Crystal & Symmetry & System & Theory & E$_{form}$ [eV] \\
\hline
Nb2RuSi2 & C2/m & neutral Nb vacancy, 30-atom cell, from the pure elements & r2SCAN+D3(BJ) & 3.3 \\
tetragonal TiRu$_{2}$Al & P4/mmm & neutral Al-on-Ti antisite defect, 32-atom cell, chemical potentials of the pure elements & r2SCAN & 0.2 \\